Calculated properties

Compound, Space group, System, Theory, Remark, Result
AlGa₇P₄As₄, No. 2, -, HISS+SOC, -, DOS within ~0.4 eV of EF 0.278 states/eV per atom
Ni3Al8, C2/m, "neutral Ni vacancy (next to 11 Al and 1 Ni), 33-atom cell", DFT (r2SCAN), -, DOS within ~0.4 eV of EF 0.447 states/eV per atom
La₂Pd₃Zn₆, No. 157, -, r2SCAN+SOC, -, DOS within ~0.4 eV of EF 0.477 states/eV per atom
La₃SnO₃, No. 12, -, DFT (r2SCAN), "doubtful: the average over energy may be far from the value at the Fermi level itself, and can even change the other way", DOS within ~0.4 eV of EF 0.208 states/eV per atom
Sn₂Si₄GeC, No. 6, -, N12, -, DOS within ~0.4 eV of EF 0.143 states/eV per atom; mixing energy relative to Sn₂Ge₅C and Sn₂Si₅C in the Pm structure -4.231 meV atom⁻¹
La₆CoZn₂, No. 189, -, hybrid DFT (HSE06), -, DOS within ~0.4 eV of EF 0.977 states/eV per atom
SrCaF₂, No. 166, -, vdW-DF-cx, "doubtful: the average over energy may be far from the value at the Fermi level itself, and can even change the other way", DOS within ~0.4 eV of EF 0.323 states/eV per atom
BaCu₄As₂, No. 166, "Si_As, substituted fraction x = 1/8", hybrid DFT (HSE06), -, DOS within ~0.4 eV of EF 0.165 states/eV per atom